{"compound": "Ca-substituted InP (F-43m, In-site dopant fraction 6.25%, dopant concentration 1.2×10²¹ cm⁻³)", "system": "non-SOC calculation, ordered array of charge-neutral dopants, undoped r2SCAN+rVV10 cell parameters", "method": "TASK on r2SCAN geometries", "remark": "not checked against measurements", "rms hole–impurity matrix element times supercell volume at momentum transfer 0.76 Å⁻¹, 0.25 eV from the band edge [eV Å³]": 42}
{"compound": "bixbyite In2O3", "system": "C_O–Ti_In, charge +2, spin 1/2, on the In site with 6 O at a mean 2.19 Å, about C1 symmetry, nucleus: In with 5 O at 2.16 to 2.20 Å and 1 C at 2.40 Å, 2.4 Å from the atom with the most spin", "method": "r2SCAN on HSE06 geometries", "e²Qq/h of ¹¹⁵In [MHz]": 111, "N↑ − N↓ in the atom's Voronoi cell [electrons]": 0.041}
{"compound": "sinoite (Si2N2O)", "system": "C_N–P_Si, charge -1, spin 1/2, about C1 symmetry, nucleus: N with 2 Si at 1.68 to 1.70 Å and 1 P at 1.86 Å, 1.86 Å from the atom with the most spin", "method": "HSE06", "remark": "this charge is never the stable one", "¹⁴N principal hyperfine coupling constant (smallest in magnitude) [MHz]": 72.3, "¹⁴N principal hyperfine coupling constant (middle by magnitude) [MHz]": 72.6, "¹⁴N hyperfine A-tensor eigenvalue with the largest absolute value [MHz]": 98.9, "core contribution to A_iso(¹⁴N) [MHz]": -7.53}
{"compound": "aqueous H2PO4⁻ scission of the Si-O bond of Si(OH)2-O within the cyclic cluster Si(OH)2O(SiH2O)4, a SiO2 model", "system": "associative alternative to the lowest reaction path identified, at 1 M etchant with 3 more explicit waters", "method": "PBE0-D3(BJ)/SMD//B3LYP-D4", "remark": "this method missed its lab check", "ΔG‡ at 25 °C (maximum rise in G from the reactants or any prior minimum) [kJ mol⁻¹]": 63.2}
{"compound": "Si–O bond scission in Si(CH3)F2-OSiH3, a molecular model of low-k organosilicate glass, via acidic hydrolysis with H3O⁺ in water", "system": "associative alternative to the lowest reaction path identified, at 1 M etchant with 3 more explicit waters", "method": "r2SCAN-D4/SMD//B3LYP-D4", "remark": "this method missed its lab check; probably too high, as the hydronium must stay beside the bond", "ΔG‡ at 25 °C (maximum rise in G from the reactants or any prior minimum) [kJ mol⁻¹]": 90.1}
{"compound": "ruthenium substituted for nickel at the coincidence interface of NiAl(110) and oxygen-terminated alpha-quartz SiO2(0001)", "system": "solute occupying an Ni site 3.1 Å from the interface plane, one per 1.74 nm², surface cells matched 15:8, rotated by 30°, SiO2 strained 2.9% and 0.8%", "method": "r2SCAN", "remark": "not checked against measurements; an idealized interface, with no sites tried inside the SiO2; the partner has distorted", "E_seg vs. substitutional solute in bulk NiAl (E_seg < 0: segregation favored) [eV]": -0.20}
{"compound": "cubic HfC", "space_group": "Fm-3m", "system": "Zn diffusion via vacancies, substituting for C, as a complex with a vacant C site", "method": "RPBE on r2SCAN geometries", "remark": "the same calculation in r2SCAN missed its lab check", "activation energy for diffusion with a frozen-in vacancy concentration [eV]": 3.36}
{"compound": "cubic BN (F-43m) with S on 3.12% of the N sites (2.7×10²¹ cm⁻³)", "system": "periodic array of neutral dopants, at the undoped r2SCAN lattice, no spin-orbit coupling", "method": "TASK on r2SCAN geometries", "remark": "the same calculation in HSE06 missed its lab check", "height of the Fermi level above the valence band top [eV]": 5.870, "conduction-electron optical mass m_opt [m_0]": 0.438, "plasma energy Ep without background dielectric screening [eV]": 2.89}
{"compound": "OH-terminated amorphous InGaZnO4 (6.9 OH/nm²)", "system": "reaction O-H* + O-GaEt2* → (O)2GaEt* + C2H6 (later ligand exchange; following O-H* + GaEt3 → O-GaEt2* + C2H6; the grafted Ga is bonded to two O of the surface), surface supercell of 1.16 nm²", "method": "RPBE//r2SCAN+rVV10", "remark": "r2SCAN+rVV10 missed its lab check on barriers; a higher saddle may lie on the way; a lower path may exist; one patch of a glass that a learned potential made", "Ea [eV]": 1.69, "barrier for the back reaction of the adsorbed products [eV]": 0.58}
{"compound": "unsupported (111) nanosheet comprising 3 cationic layers of orthorhombic Pbcn-ZrO2", "system": "indices defined for lattice constants 5.0, 5.6, 5.2 Å, nothing adsorbed", "method": "r2SCAN+rVV10", "remark": "not checked against measurements; the Pbcn crystal isn't quite a minimum; it may have no barrier to the lower form; only metastable; the k-mesh can miss a band edge", "electron affinity χ referenced to the bulk CBM on the side with the higher vacuum level [eV]": 2.59, "electron affinity measured from the bulk EC to the lower of the two surface vacuum levels [eV]": 2.14}
{"compound": "the reaction cyclo[CH(SiCl3)CHCHCHCH]* → cyclo[CH(SiCl2)CHCHCHCH]* + Cl* on Si-terminated ZrSi2(021) (axes c < a < b)", "method": "harmonic transition-state theory on RPBE//rev-vdW-DF2", "remark": "DFT didn't follow the whole path", "lg(k_fwd/s⁻¹) at 200 °C": -4.7, "lg(k_fwd/s⁻¹) at 300 °C": -1.8, "lg(k_fwd/s⁻¹) at 400 °C": 0.3, "log10 kb (s⁻¹ per site, unit coverages) at 300 °C": -6.1, "log10 of the reaction probability per incident gas molecule at 300 °C": -21.4}
{"compound": "bare, unpassivated (10-10) GaN", "system": "surface Ga atom (bonded to 3 N, and to C of the adsorbate; 0.1 Å below the adsorbate-free surface's top heavy atom) beside intact adsorbed hexafluoroacetylacetone (enol), at a coverage of 1.01/nm²", "method": "PBEsol ΔSCF on r2SCAN+rVV10 geometries", "remark": "its lab check passed, but had no case like this; its calibration, in a metal, may not carry over; at best metastable, as a reacted form is lower", "Ga 2p3/2 BE (vs. E_vac of the adsorbate-free surface, one-point calibration to experiment) [eV]": 1122.13}
{"compound": "InGaZnO4 in the R3m structure with 11.1% Re occupancy of the Zn positions (dopant density 1.4×10²¹ cm⁻³)", "system": "crystal with distinct Ga and Zn layers, neutral supercell doping, frozen undoped r2SCAN lattice, site point group 1, scalar-relativistic (no SOC)", "method": "LAK on r2SCAN geometries", "remark": "not checked against measurements; another form is close in energy, and other methods may prefer it", "calculated average energy of the next-to-lowest majority-spin dopant-induced band in the gap, from the valence band edge [eV]": 1.21, "calculated bottom of the second-lowest majority-spin impurity band in the gap above the valence band edge [eV]": 1.19, "calculated E_top of the second-lowest majority-spin gap impurity band, referenced to EV [eV]": 1.23, "filled fraction of the second-lowest in-gap impurity band (majority spin) [%]": 100, "second-lowest majority-spin in-gap impurity-band weight on Re [%]": 66, "site-projected weight on the neighbors of Re (second in-gap impurity band from the bottom, majority spin) [%]": 21}
{"compound": "hexagonal La2O3", "space_group": "P-3m1", "system": "Si_La–H_i, charge +2, C1 but nearly Cs symmetry, local vibrational mode: the highest of 7, mainly a stretch of O-H", "method": "r2SCAN", "remark": "may depend on the cell's size and k-points", "anharmonic fundamental frequency in the independent-mode approximation [1/cm]": 3374, "first overtone ν02 (anharmonic) [1/cm]": 6550, "anharmonic fundamental frequency with H replaced by D [1/cm]": 2494, "anharmonicity-corrected H/D isotopic wavenumber ratio": 1.353, "percentage change in wavenumber from harmonic to anharmonic [%]": -5.3}
{"compound": "oxygen-doped wurtzite Al0.75Sc0.25N (6.25% of the anion sites) with 2.08% compensating cation vacancies", "system": "(0001) thin film, in-plane biaxial strain +2%, one Al35Sc12N45O3 quasirandom supercell, homogeneous ferroelectric switching along the path through the planar h-BN-like configuration", "method": "r2SCAN+rVV10", "½ΔP on switching, c-axis component [μC/cm2]": 101.0, "anion switching displacement relative to the cations (mean) [Å]": 0.963, "average effective charge carried by an anion during switching [e]": -3.00}
{"compound": "clean (0001) surface of the β polymorph of Si3N4", "system": "band of the antisymmetric N-C stretch of CH3 bonded to N (mixed with the rock of CH3 bonded to N; one mode per cell) at the reacting site after the step SiMe3(NMe2) → SiMe3* + NMe2*, simulation cell of 1.5 nm²", "method": "r2SCAN+rVV10", "remark": "such values missed their lab check in r2SCAN+rVV10; the product may have lower forms", "harmonic frequency [1/cm]": 1191, "harmonic frequency with H replaced by D [1/cm]": 1171}